| compound | symmetry | case | method | remark | result |
|---|---|---|---|---|---|
| hexagonal MoC | #187 | In_Mo defect | PBEsol on r2SCAN geometries | not checked against measurements | solution energy (against bulk In and bulk Mo) 5.23 eV |
| reaction Co(acac)3* + H* → Co(acac)2* + Hacac* on Co/Si-terminated CoSi2(110) | - | Hacac: acetylacetone (enol), acac: acetylacetonate | harmonic transition-state theory on rev-vdW-DF2 | this method missed its lab check on barriers; only an estimate, as no saddle converged | log10 of the forward rate constant in s⁻¹ (200 °C, per site at unit coverages) 3.1; log10 of the forward rate constant in s⁻¹ (300 °C, per site at unit coverages) 5.0; log10 of the forward rate constant in s⁻¹ (400 °C, per site at unit coverages) 6.3; log10 of the backward rate constant in s⁻¹ (300 °C, per site at unit coverages) -9.3 |
| carbon interstitial near the heterointerface of an amorphous Al₂O₃ film on amorphous InGaZn₄O₇ | - | 0.1 Å into the amorphous Al2O3 from interface 2, bonded to 2 O + 1 Zn at charge +3, bonded to 1 Ga + 1 O + 1 Zn at charge 0 | HSE | one site in one model; the glass itself may hold the carrier; includes a wider rearrangement of the stack; the defect moves or rebonds away from this site; this method missed its lab check | transition level above valence band of amorphous InGaZn4O7 (+3/+2) 0.56 eV; transition level below conduction band of amorphous InGaZn4O7 (+3/+2) 1.92 eV; transition level above valence band of amorphous Al2O3 (+3/+2) 0.65 eV; transition level below conduction band of amorphous Al2O3 (+3/+2) 4.78 eV |
| bare TiN(100) | - | ordered monolayer of the alcohol C4H10O (R-OH → RO* + ½ H2, R = butyl), 4.48 molecules per nm², 2 per cell | rev-vdW-DF2 | this kind of calculation missed its lab check; such tilts were far too large | mean tilt of the tails from the surface normal 48.5 degrees |